{"compound": "the reaction ZnCl2* → ZnCl* + Cl* on Co(0001)", "method": "rev-vdW-DF2", "remark": "the saddle is mainly another motion than the bond's breaking; further bonds break past the saddle", "stretched Zn-Cl bond length in the TS geometry (bond breaking) [Å]": 2.31, "rigid-slab imaginary frequency at the first-order saddle point, given as a positive number [cm⁻¹]": 31, "net QTAIM charge on the adsorbate in the transition state [e]": -0.38, "zero-point vibrational energy correction to the forward reaction barrier [eV]": -0.01}
{"compound": "Ru(0001) surface reaction H* + ZnCl* → HCl* + Zn*", "method": "rev-vdW-DF2", "stretched Zn-Cl bond length in the TS geometry (bond breaking) [Å]": 4.25, "Cl-H bond length in the transition state (forming bond) [Å]": 1.33, "rigid-slab imaginary frequency at the first-order saddle point, given as a positive number [cm⁻¹]": 27, "net QTAIM charge on the adsorbate in the transition state [e]": 0.13, "zero-point vibrational energy correction to the forward reaction barrier [eV]": -0.02}